crystal, space group, case, experiment, functional, result
MnRu2Se5, Cmc21, -, -, DFT-r2SCAN, volume 18.2 Å³/atom
Sc2TiSb2S8, C2/m, (001) surface, -, r2SCAN+rVV10, surface energy 0.18 J/m2
Pb2MnO4, P-421c, -, -, r2SCAN+U, shear modulus 34 GPa; Young's modulus 87 GPa
CsGe, I41/acd, -, "CsGe (cubic, P-43n): density = 4.28 g/cm³", DFT-r2SCAN, density 4.37 g/cm³; energy above competing phases 12 meV/atom; cohesive energy 2.59 eV/atom